At the GGA-PBE level, ZrTaN2 in P3m1, trigonal shows a density of 8.741 g/cm³, a mean distance to the nearest neighbour of 2.041 Å, a lattice constant a of 3.322 Å, a lattice constant c of 5.967 Å and a mean distance from the Zr site to its 4 nearest neighbours of 2.163 Å.